DFT results

C2H6 + chlorinated monoclinic HfO2(-111) system with 2.3 terminal and 6.9 bridging Cl per nm², coverage 0.76 × 10¹⁴ cm⁻², molecular state by ωB97M-V//r2SCAN+rVV10 (remark: not checked against measurements) -> binding energy to the surface (negative if bound) -0.27 eV
(100)-oriented MgO with a clean surface, ligand transfer O* + TaF5 → O-TaF4* + F*, which hands F to a top Mg atom (originally bonded to 5 O), 1.41 nm² surface cell by ωB97M-V//r2SCAN+rVV10 (remark: not checked against measurements; a higher saddle may lie on the way; a lower path may exist; the saddle may be that of another motion) -> ΔE‡ relative to the adsorbed state 2.82 eV, relative energy of the transition state, with the separated reactants as zero -0.49 eV, activation barrier in the reverse direction 0.11 eV
the aqueous cleavage of the Si-C bond of SiF3-CH3 (a cluster model of a low-k organosilicate) by water, 1 further explicit water, in pure water, associative path by ωB97M-V/SMD//B3LYP-D4 (remark: this method missed its lab check) -> continuum solvation component of the Gibbs free energy barrier at 25 °C -38.3 kJ mol⁻¹, ΔZPVE term in ΔG‡ (25 °C) 2.3 kJ mol⁻¹
the reaction SiCH3* → CH3* + Si* on Si-terminated IrSi(011) (axes b < a < c) precovered with 12.7 Si per nm², 1.57 nm² cell by harmonic transition-state theory on r2SCAN+rVV10//rev-vdW-DF2 (remark: the same calculation in rev-vdW-DF2 missed its lab check on clean surfaces' barriers; the surface itself rearranges) -> log10 of the rate constant of the forward reaction in s⁻¹ at 200 °C -6.9, log10 of the rate constant of the forward reaction in s⁻¹ at 300 °C -3.4, log10 of the rate constant of the forward reaction in s⁻¹ at 400 °C -0.9, log10 kb (s⁻¹ per site, unit coverages) at 300 °C -5.3
OH⁻ attack, with N(CH3)4⁺, on the Si-Si bond of SiF-Si in water, at a corner site of a ten-atom Si cluster capped with H that models a Si(111) surface, with 3 extra water molecules treated explicitly, 1 mol L⁻¹ preassembled etchant, via an associative pathway by ωB97M-V/SMD//B3LYP-D4 (remark: this method missed its lab check) -> electronic complexation energy (reactant complex minus separated reactants) -34.2 kJ mol⁻¹, TS1 electronic energy relative to the free reactants (Si-O bond forms) -19.2 kJ mol⁻¹, electronic energy ΔE of the addition intermediate referenced to the free reactants -102.3 kJ mol⁻¹, ΔE(TS2) relative to separated reactants, Si-Si bond cleavage with H transfer -39.3 kJ mol⁻¹, Eel(product complex) − Eel(separated reactants) -160.4 kJ mol⁻¹
the reaction Hf(MeCp)* + H* → Hf* + MeCpH* on Si-terminated HfSi(210) (axes b < c < a), MeCpH: 1-methylcyclopentadiene by RPBE//rev-vdW-DF2 (remark: only an estimate, as no saddle converged) -> transition-state energy relative to the separately adsorbed reactants 2.62 eV
Si0.5Ge0.5(100)-(2×1), with one F on each dimer atom, etch step F(g) → F (on its neighbour Si), with none of the surface's bonds parted, though Ge-Si is stretched to 3.0 Å (the first reaction of F• near the Ge-Si back bond of (*Si)2(*SiF)GeF), near the site: one Si atom starts bonded to Si at 2.35, Ge at 2.39, Ge at 2.40, Ge at 2.40 Å, 1.22 nm² cell by rev-vdW-DF2//r2SCAN+rVV10 (remark: not checked against measurements; its electronic state is in doubt; one random arrangement of the alloy) -> energy of reaction, separated reactants to product -3.97 eV
O3 adsorbed on Ru(0001) precovered with 1.3 hfac per nm², 1.59 nm² cell, hfac: hexafluoroacetylacetonate by optB88-vdW//rev-vdW-DF2 (remark: the same calculation in rev-vdW-DF2 missed its lab check on clean surfaces; an adsorbed state may be short-lived; only a state on top of the layer, and a chemisorbed one may have been missed; it may split as it lands) -> ΔE_ads (negative for stable adsorption) -0.30 eV
bixbyite Sc2O3, fluorine–vacancy complex (FO–VO), net charge +1 e by r2SCAN (remark: leaves out electrons in basins with no nucleus) -> net Bader charge of one scandium atom located 1.3 Å from the centre of the defect 1.79 e, net Bader charge of one oxygen atom located 2.0 Å from the centre of the defect -1.41 e, Sc Bader charge QB (single atom, 2.9 Å from defect centre, 3rd highest value among 3 types there) 1.86 e, Bader atomic charge of a single scandium atom located 2.9 Å from the centre of the defect, ranked 2nd highest by value of 3 types at that distance 1.92 e, Bader charge of Sc (mean over 2 atoms 2.9 Å from the defect's centre, the highest in value of 3 sorts there) 2.06 e, net Bader charge of one oxygen atom located 3.1 Å from the centre of the defect -1.38 e
adsorbed C2H2 → adsorbed CHC + adsorbed H on η2-CuAl(001) with Al/Cu termination, lattice axes labelled so that b < c < a by r2SCAN+rVV10//rev-vdW-DF2 (remark: not checked against measurements) -> energy of reaction with all species adsorbed separately 0.93 eV
amorphous In-Ga oxide (In:Ga = 2:1), Ga atom (bonded to 4 O; 3.55 Å from the defect) at an O vacancy holding one H (charge -1; as H on metal; the missing O was bonded to 2 In and 1 Ga; nearest metals Ga at 1.5 Å, In at 2.0 Å, In at 2.6 Å, In at 3.2 Å and Ga at 3.2 Å) by LAK on r2SCAN geometries (remark: such values missed their lab check; a learned potential made the glass; it may ionize in a larger cell; metals trap two of the electrons, and in HSE06 such forms are almost never as stable as charge +1) -> quadrupole interaction constant C_Q of the ⁷¹Ga nucleus 16.8 MHz
O vacancy next to 2 N incorporated in place of 2 O near the interface of an amorphous SiO2 film on amorphous InGaZnO4 in model 2, in the amorphous InGaZnO4, 1.3 Å away from interface 2 by HSE06 (remark: one site in one model; the defect moves or rebonds away from this site) -> net magnetic moment (spin only) in charge state +5 1 μ_B, highest Hirshfeld atomic spin density, on N, q = +5 0.55 μ_B
hexagonal Hf (#194), chlorine at an interstitial site (Cl_i), lowest-energy site, Cl coordinated by 6 Hf, Cl from HCl with H2 released by PBEsol on rescaled r2SCAN geometries (remark: not checked against measurements) -> solution energy without ZPE correction 0.20 eV, solution energy including r2SCAN zero-point energy 0.22 eV
clean InP(110) surface after uptake of 16.3 O atoms/nm², reaction H2O(g) → O(surface) + H2(g), 1.47 nm² surface cell by rev-vdW-DF2//r2SCAN+rVV10 (remark: r2SCAN+rVV10 missed its lab check on metals; a rebuilt layer, which a real surface needn't reach) -> average ΔE of reaction over the coverage range from zero to the present coverage -0.51 eV
Mo(C6H6)(CO)3 adsorbed on Mo(110) with an H precoverage of 11.4 nm⁻², surface cell area 1.75 nm² by r2SCAN+rVV10//rev-vdW-DF2 (remark: the same calculation in rev-vdW-DF2 missed its lab check on clean surfaces; it may split as it lands) -> adsorption energy difference from the bare surface (positive if weaker) 0.77 eV
α-cristobalite SiO2(101) with 4.9 single silanols per nm², band of the skeletal bend at C bonded to three C and Ru (2 modes per cell) at the reacting site before the step O-Ru(EtCp)* + N2H4 → O-Ru(NHNH2)* + EtCpH (earlier: Ru(EtCp)(dmpd) binds at O-H and loses dmpd as Hdmpd; dmpd = 2,4-dimethylpentadienyl), 1.6 nm² cell by r2SCAN+rVV10 (remark: not checked against measurements) -> infrared band strength per cell for out-of-plane polarisation 2.1 km/mol
c-Si, selenium–nickel complex (Se_Si–Ni_i), charge +1, spin 1/2, about Cs symmetry, nucleus: Si with 4 Si at 2.35 to 2.36 Å, 7.89 Å from the atom with the most spin, mean of 2 alike by DD-PBE0 on HSE06 geometries (remark: probably depends on the cell's size; the isotropic part lacks core polarization) -> ²⁹Si a_iso -10.8 MHz, A_dip(²⁹Si) (A∥ = A_iso + 2A_dip) -0.87 MHz
SiH(GeH3)2-GeH3 + HF2⁻ + NH4⁺ reaction (aqueous, Si-Ge cleavage, SiGe cluster model), with 3 extra water molecules treated explicitly, 1 mol L⁻¹ preassembled etchant, via an associative pathway by LC-ωPBE-D3(BJ)/SMD//B3LYP-D4 (remark: this method missed its lab check; the change with temperature is unreliable; ωB97M-V's barriers for Ge and SiGe are far above those from measured etch rates) -> base-10 logarithm of the per-bond Eyring rate in s⁻¹ at 80 °C and a pre-associated etchant concentration of 1 mol L⁻¹ -5.9
2H-MoTe2, sodium at the molybdenum position (NaMo) by DD-RSH-CAM (remark: this charge state isn't settled) -> shortest Na–Te bond length, q = -3 2.87 Å, off-center distance of the Na dopant, charge state -3 0.08 Å
hydroxylated β-Ga2O3(010), with 5.8 terminal OH and 5.8 bridging OH per nm², reaction O-H* + O-Sn(NMe2)3* → (O)2Sn(NMe2)2* + HNMe2 (later ligand exchange; following O-H* + Sn(NMe2)4 → O-Sn(NMe2)3* + HNMe2; the grafted Sn is bonded to one O and one OH of the surface), 1.37 nm² cell by rev-vdW-DF2//r2SCAN+rVV10 (remark: r2SCAN+rVV10 missed its lab check on barriers; a higher saddle may lie on the way; the path ends above the lowest product, and the step's own rise may be far lower) -> energetic span of the reaction path, desorption included (largest rise from any state to a later one) 1.42 eV
alpha-quartz GeO2 (P3121), F on O's site next to a vacancy of O, in its lowest form at each charge by r2SCAN (remark: not checked against measurements) -> V_rel (q = -1, EF = VBM) -13.8 Å³, charge-state -1 relaxation volume, Fermi level pinned to the conduction band edge -20.4 Å³, dE_f/dε_∥ ((001) biaxial strain, tension positive, charge state -1, EF = E_VBM) 39 meV/%, dE_f/dε for uniaxial stress ∥ [100] (ε > 0 in tension, q = -1, EF = E_VBM, min. over orientations) 7 meV/%, max. dE_f/dε over orientations (uniaxial stress ∥ [100], tensile ε > 0, q = -1, EF = E_VBM) 16 meV/%
zero-bias MIM junction of FE HfO2(001) (Pca2_1) with Mo(110) on both sides, 8 cation planes thick, bcc Mo strained to fit the film, abrupt single-domain model, polarization counted from cubic fluorite, with 1/2 O added for each outermost cation at its top interface, polarized toward the top interface by LDA on r2SCAN+rVV10 geometries (remark: not checked against measurements) -> out-of-plane electric field in the film (negative when opposite to the polarization) -0.7 MV/cm
wurtzite CdS (P63mc), K on Cd's site by r2SCAN+rVV10 with HSE06 band edges (remark: a further charge may be stable; this method missed its lab check) -> maximum stable charge state, q_max 1 e, q_min (lowest stable charge state) -1 e
polar Pca2₁ orthorhombic Hf0.5Zr0.5O2, polar-phase (101) in-plane lattice, ε∥ = -1%, this phase in its lowest-energy epitaxial orientation, single quasirandom Hf16Zr16O64 supercell by PBEsol (remark: not checked against measurements) -> film energy relative to the polar orthorhombic phase (Pca2_1) film 0.0 meV per formula unit